BEEF-vdW on rescaled rev-vdW-DF2 geometries predicts that a layer of atomic O on the Al-terminated NiAl(100) surface (10.6 O atoms/nm²) (remark: the same calculation in rev-vdW-DF2 missed its lab check on pure metals; the clean slab may be magnetic; the layer reconstructs the surface, and other reconstructions may be lower; metastable, as a structure with a displaced host atom lies lower) has a mean adsorption energy per O atom (O taken from gaseous H2O minus H2, negative if exothermic) of -1.94 eV.